TM run on Pd8Sn in I4/mmm finished: theoretical VBM–CBM gap = 0.00 eV
WC run on SrPd₄In₆ in I4̄2m, tetragonal finished: theoretical VBM–CBM gap = 0.00 eV